First-principles data

- intermetallic PtCu$_{2}$Al$_{2}$ (No. 8): EAM (force field) Voigt–Reuss–Hill shear modulus 38.27 GPa, VRH Young's modulus 103.9 GPa, Poisson's ratio ν$_{H}$ in the Hill approximation 0.358, longitudinal acoustic velocity (polycrystalline average) 4.368 km s⁻¹, speed of sound (shear waves, polycrystal) 2.056 km s⁻¹, Debye characteristic temperature from elastic data 287.2 K